Computed values

Formula  Symmetry  System  Functional  Remark  Result
TiSi2  Fddd  free-standing 1.7 nm thick (001) film, with a the shortest axis and c the longest, 8 atomic layers, with 5.1 N atoms/nm² adsorbed in an ordered layer on the top face  r²SCAN  magnetic here, unlike the bulk, perhaps spuriously; functionals differ widely on its moments  maximum atomic magnetic moment 0.45 μ_B; lowest signed atom-resolved magnetic moment (positive along the largest moment) 0.00 μ_B; signed sum of atomic magnetic moments in the 25-atom cell 0.60 μ_B
cubic ruthenium monosilicide  #221  substitutional Ge impurity at the Ru site  RPBE  not checked against measurements  formation energy relative to the most stable Ge site in the extreme Ru-rich limit, where a native defect has zero formation energy 3.49 eV; formation energy relative to the most stable Ge site in the extreme Si-rich limit, where a native defect has zero formation energy 1.01 eV; formation energy above that of the most favorable Ge site, for chemical potentials at the middle of their allowed range 2.25 eV